Σ19 (331)[1-10] symmetric tilt grain boundary in fcc Ir, tensile loading along the GB normal, 0 K, lateral cell constrained, 28 sites, minimum in-plane width 2.7 Å, GBs 13 Å apart, E_cut = 450 eV, strain referred to the clean bicrystal length by r2SCAN → distance between the Ir-Ir neighbours that the load stretches most (at 0% strain) 2.67 Å, radius of the largest void, to the nearest nucleus (at 0% strain) 2.1 Å